First-principles data

- Hg2Cd2SeTe3 in #160: DFT-r2SCAN cell parameter a 4.582 Å, c lattice constant 44.67 Å
- NbZrCN in #156: DFT-PBEsol cell parameter a 3.119 Å, c lattice constant 5.410 Å, ρ 7.659 g cm⁻³, average nearest-neighbour interatomic distance 2.228 Å, shortest interatomic distance 2.200 Å
- marcasite-type RuSb2 in Pnnm, Fe substituting for Ru, under -2.4% of biaxial strain in the (001) plane, 12.5% Fe: DFT-PBE cell parameter a 5.874 Å, b 6.581 Å, c lattice constant 3.274 Å, avg. dopant–NN distance (6 neighbors) 2.567 Å, atomic volume change ΔΩ/Ω_0 0.063 %
- PbSiGe2 in #115: DFT-PBE cell parameter a 4.208 Å, c lattice constant 6.107 Å